Calculated properties

formula & case & method & breaking Mo-C bond distance at the TS [angstrom] & ν‡ (magnitude of the imaginary frequency, fixed slab) [1/cm] & net QTAIM charge on the adsorbate in the transition state [e] & ZPE correction to the forward barrier [eV] \\
\hline
reaction MoO(PhEt)* → MoO* + PhEt* on Mo(321) & PhEt: ethylbenzene & rev-vdW-DF2 & 3.21 & 77 & -1.47 & 0.05 \\